DFT results

formula	space group	system	functional	remark	ΔE_sub [eV]
Cu2BeSiTe4	I-42m	Sb_Te, 1 of 16 replaced	N12	doubtful: it includes the strain energy of another functional's geometry	0.72
MnBi2S4	P-1	Al substituting for Mn (site 2 of 2), 1 in 4	r2SCAN+rVV10	not the ground state; doubtful: it includes the strain energy of another functional's geometry	0.65